Simulation summary

## Hf5Ga3 (space group P6_3/mcm), using the Y5Ga3 cell parameters
DFT-LDA results
N(E) within ~0.4 eV of E_F: 0.996 states/eV per atom

## FePtBi6 (space group C2/m)
BLYP results
N(E) within ~0.4 eV of E_F: 0.567 states/eV per atom

## ThRhP (space group F-43m)
DFT (PBEsol) results
remark: doubtful
low-frequency dielectric constant: 27.0

## Ru2CuAl6 (space group C2/m), ε_[100] = +1.2%, uniaxial
vdW-DF-cx results
N(E) within ~0.2 eV of E_F: 0.214 states/eV per atom
strain energy per atom: 1.188 meV per atom
uniaxial normal stress (compression negative): 2.269 GPa

## Ba2SrCaSe3S (space group C2/m), C2/m configuration, 42% heteroatomic pairs
SevenNet-l3i5 (machine-learned potential) results
volume: 32.1 Å3/atom

## CTe2 (space group Cmce), at 6 GPa
r²SCAN+D3(BJ) results
volume: 23.0 Å3/atom

## ZrV2C (space group Cmcm), -1.2% biaxial strain parallel to (010)
DFT (r2SCAN) results
longest C bond length in the first coordination shell: 2.645 Å
ε_⊥ (normal to the (010) plane): 0.935 %

## L12 TiPt3 (space group Pm-3m), +0.5% uniaxial strain along [001]
hybrid DFT (HSE06) results
mean magnitude of the group velocity on the Fermi surface: 3.554 10⁵ m/s
strain energy per atom: 0.246 meV per atom
uniaxial normal stress (compression negative): 1.139 GPa